{"formula": "ScYLa2Be4O10", "sg": "P1, No. 1", "xc": "revTPSS", "remark": "doubtful: it includes the strain energy of another functional's geometry", "energy of mixing from Be2LaYO5 and Be2LaScO5 in the Cc structure [meV/atom]": 7.428}